Computed values

| crystal | space group | system | theory | remark | result |
|---|---|---|---|---|---|
| NiSi (nickel monosilicide) | Pnma, no. 62 | Bi-for-Ni substitution | r²SCAN | not checked against measurements | solution energy (against bulk Bi and bulk Ni) 6.56 eV |
| Ta2C (ditantalum carbide) | P-3m1, no. 164 | vanadium-for-Ta substitution | optB86b-vdW on r2SCAN geometries | not checked against measurements | solution energy (against bulk V and bulk Ta) 0.50 eV |
| Ni2Si (dinickel silicide) | Pnma, no. 62 | Mn-for-Si substitution | optB86b-vdW on r2SCAN geometries | not checked against measurements | solution energy (against bulk Mn and bulk Si) 1.46 eV |
| TaSi2 | P6222 | B trapped at a vacancy of Si, B next to 7 Si and 5 Ta, including the vacancy's formation, B taken from B2H6 with release of H2, removed Si referred to the pure element | PBEsol on rescaled r2SCAN geometries | not checked against measurements | solution energy (without zero-point energy) 1.61 eV; solution energy (with zero-point energy from r2SCAN) 1.23 eV |
| NbSi2 (niobium disilicide) | P6_222, no. 180 | Rh in an interstitial position | r²SCAN | not checked against measurements | solution energy (against bulk Rh) 1.86 eV |
| amorphous La2Si2O7 with one added Mo atom | - | charge state q = 0, lowest-energy site per supercell, averaged over supercells | HSE06 on r2SCAN geometries | not checked against measurements; a learned potential made the glass | solution energy (against a free Mo atom) -1.26 eV |
| TiB2 (titanium diboride) | P6/mmm, no. 191 | Cl in an interstitial position, lowest-energy site, Cl coordinated by 1 B and 3 Ti, relative to gas-phase Cl2 | PBEsol on rescaled r2SCAN geometries | not checked against measurements | solution energy (without zero-point energy) 11.47 eV; solution energy (with zero-point energy from r2SCAN) 11.55 eV |
| amorphous ZrB2 with one added Ge atom | - | largest interstitial voids as initial sites, relaxed, arithmetic mean over sites | PBEsol on r2SCAN geometries | not checked against measurements; a learned potential made the glass | solution energy (against bulk Ge) 0.64 eV |
| amorphous Si2N2O with one added Y atom | - | in charge state +3, E_F = (E_VBM + E_CBM)/2, averaged over the most favourable site per cell | HSE06 on r2SCAN geometries | not checked against measurements; a learned potential made the glass; the guest binds to a flaw of the glass in some cells | solution energy (against a free Y atom) -4.18 eV |
| W2N (ditungsten nitride) | I4_1/amd, no. 141 | Zr-for-W substitution | RPBE on r2SCAN geometries | not checked against measurements; the host's order may not be its lowest | solution energy (against bulk Zr and bulk W) -2.20 eV |
| Ti2N | P42/mnm | Re on Ti's site | r²SCAN | not checked against measurements | solution energy (against bulk Re and bulk Ti) 1.84 eV |
| an extra Mo atom in amorphous ZrO2 | - | charge +4, Fermi level at mid-gap, mean over cells' lowest sites | DD-PBE0 on r2SCAN geometries | not checked against measurements; a learned potential made the glass | solution energy (against a free Mo atom) -6.54 eV |
| TiAlN2 | I4_1/amd, no. 141 | Pd-for-Ti substitution, ordered phase of the alloy | optB86b-vdW on r2SCAN geometries | not checked against measurements | solution energy (against bulk Pd and bulk Ti) 6.09 eV |
| amorphous La2O3 with one added Au atom | - | in charge state -1, E_F = (E_VBM + E_CBM)/2, averaged over the most favourable site per cell | PBEsol on r2SCAN geometries | not checked against measurements; a learned potential made the glass; the glass settled further in some cells | solution energy (against bulk Au) 1.08 eV; solution energy (against a free Au atom) -2.65 eV |
| V2AlC (vanadium aluminium carbide) | P6_3/mmc, no. 194 | boron trapped by the vanadium vacancy, 3-fold C-coordinated B, relative to the defect-free host, chemical potentials of α-rhombohedral B and pure V | r2SCAN+rVV10 on rescaled r2SCAN geometries | not checked against measurements | solution energy (without zero-point energy) 3.79 eV |
| IrO2 (iridium dioxide) | P4_2/mnm, no. 136 | P in an interstitial position, lowest-energy P interstitial, CN = 3 O, off-lattice displacement of host Ir, P referenced to gas-phase P2 | PBEsol on rescaled r2SCAN geometries | not checked against measurements | solution energy (without zero-point energy) 1.26 eV; solution energy (with zero-point energy from r2SCAN) 1.35 eV |
| RhSi (rhodium monosilicide) | Pnma, no. 62 | Mg-for-Si substitution | r²SCAN | not checked against measurements | solution energy (against bulk Mg and bulk Si) 1.45 eV |
| Ti (titanium) | P6_3/mmc, no. 194 | S–vacancy complex, relative to the vacancy-free host, S adjacent to 10 Ti, H2S as S source and H2 as by-product | r2SCAN+rVV10 on rescaled r2SCAN geometries | not checked against measurements | solution energy (without zero-point energy) -1.20 eV; solution energy (with zero-point energy from r2SCAN) -1.29 eV |
| interstitial Mn solute atom in hydrogen-containing amorphous silicon nitride (SiN:H, 20% H) | - | in charge state +2, E_F = (E_VBM + E_CBM)/2, averaged over the most favourable site per cell | HSE06 on r2SCAN geometries | not checked against measurements; the glass is a bond-switching model; the guest binds to a flaw of the glass in some cells | solution energy (against a free Mn atom) -1.45 eV |
| NbN (niobium mononitride) | P-6m2, no. 187 | Sn-for-Nb substitution, chemical potentials bounded by the elemental phases or spontaneous vacancy formation, competing compounds not considered | r²SCAN | not checked against measurements | solution energy (Nb-rich, Sn from bulk Sn) 5.24 eV; solution energy (N-rich, Sn from bulk Sn) 2.58 eV |
| Mo2C (molybdenum hemicarbide) | Pbcn, no. 60 | Sb-for-Mo substitution | optB86b-vdW on r2SCAN geometries | not checked against measurements | solution energy (against bulk Sb and bulk Mo) 4.00 eV |
| an extra Y atom in fluorosilicate glass (SiOF) with 7% F | - | charge 0, mean over cells' lowest sites | r2SCAN+rVV10 on r2SCAN geometries | not checked against measurements; the glass is a bond-switching model; charge or spin leaves the guest in some cells | solution energy (against bulk Y) 0.37 eV; solution energy (against a free Y atom) -3.97 eV |
| HfC (hafnium monocarbide) | Fm-3m, no. 225 | Ca-for-Hf substitution, chemical potentials bounded by the elemental phases or spontaneous vacancy formation, competing compounds not considered | RPBE on r2SCAN geometries | not checked against measurements | solution energy (Hf-rich, Ca from bulk Ca) 3.61 eV; solution energy (C-rich, Ca from bulk Ca) 2.49 eV |
| HfN | Fm-3m | Be on N's site, rich limits set by the pure elements or spontaneous vacancies, ignoring other compounds | PBEsol on r2SCAN geometries | not checked against measurements | solution energy (Hf-rich, Be from bulk Be) 1.36 eV; solution energy (N-rich, Be from bulk Be) 3.25 eV |
| amorphous Al2O3 with one added Ag atom | - | in charge state +2, E_F = (E_VBM + E_CBM)/2, averaged over the most favourable site per cell | DD-PBE0 on r2SCAN geometries | not checked against measurements; a learned potential made the glass; the glass settled further in some cells | solution energy (against a free Ag atom) 0.76 eV |
| RuTi | Pm-3m, no. 221 | Be-for-Ru substitution, chemical potentials bounded by the elemental phases or spontaneous vacancy formation, competing compounds not considered | RPBE on r2SCAN geometries | not checked against measurements | solution energy (Ru-rich, Be from bulk Be) 1.40 eV; solution energy (Ti-rich, Be from bulk Be) -0.08 eV |
| extra lanthanum atom in a bond-switched, ordinary-density glassy SiO2 model | - | charge state q = 0, lowest-energy site per supercell, averaged over supercells | DD-PBE0 on r2SCAN geometries | not checked against measurements; the glass is a bond-switching model | solution energy (against a free La atom) -3.05 eV |
| TaN (tantalum mononitride) | P-6m2, no. 187 | Fe-for-Ta substitution, chemical potentials bounded by the elemental phases or spontaneous vacancy formation, competing compounds not considered | r²SCAN | not checked against measurements | solution energy (Ta-rich, Fe from bulk Fe) 2.74 eV; solution energy (N-rich, Fe from bulk Fe) 0.08 eV |
| amorphous Ir45Ta55 with one added Ta atom | - | largest interstitial voids as initial sites, relaxed, arithmetic mean over sites | r²SCAN | not checked against measurements; a learned potential made the glass | solution energy (against bulk Ta) 0.51 eV |
| MoP | P-6m2 | interstitial B, most stable site, B next to 3 P and 6 Mo, B taken from α-rhombohedral B | r2SCAN+rVV10 on rescaled r2SCAN geometries | not checked against measurements | solution energy (without zero-point energy) 2.45 eV |
| borosilicate glass (4 B : 15 Si) with a single Ir interstitial | - | in charge state +2, E_F = (E_VBM + E_CBM)/2, averaged over the most favourable site per cell | DD-PBE0 on r2SCAN geometries | not checked against measurements; the glass is a bond-switching model | solution energy (against a free Ir atom) 0.07 eV |
| TaC (tantalum monocarbide) | Fm-3m, no. 225 | Sb-for-C substitution | RPBE on r2SCAN geometries | not checked against measurements; may not be converged with the cell's size | solution energy (against bulk Sb and diamond) 8.23 eV |